[r2SCAN] ScMg2Al20 (space group Amm2): E_form = -0.03 eV atom⁻¹
[r2SCAN+rVV10] β-PbO: calculated density = 9.64 g/cm^3, E_compound − E_competing phases = -193 meV per atom, cohesive energy E_c = 4.24 eV atom⁻¹ [experimental value: density 9640 kg/m³, or 9.64 g/cm³ (yellow, 298 K), cohesive energy 3.4134 eV per atom (yellow, 0 K)]
[r2SCAN] Mo2Ga2C (space group P63/mmc): weighted surface energy of the Wulff shape = 1.74 J/m2, area fraction of the dominant facet family in the Wulff shape = 44 %, Wulff shape flatness = 1, particle elongation (Gibbs–Wulff construction) = 1.24, sphericity of the Wulff shape = 0.91, formation energy at a particle size of 5 nm = 0.056 eV atom⁻¹
[r2SCAN+rVV10] Ti2InN MAX phase(0001): surface energy γ = 2.15 J/m2